First-principles data

| Formula | Symmetry | System | Functional | Mean distance to the nearest neighbour [Å] | Shortest distance from Ir to its first shell of neighbours [Å] | Longest distance from Ir to its first shell of neighbours [Å] |
|---|---|---|---|---|---|---|
| IrCoSi2 | P21 | +2.4% uniaxial strain along [001], other dimensions held | DFT-PBEsol | 2.375 | 2.399 | 2.889 |